DFT results

Ni2AlGe (#225)
functional: PBE
average volume per atom: 12.4 Å3/atom

V2N3 (#62)
functional: r2SCAN
average volume per atom: 8.2 Å3/atom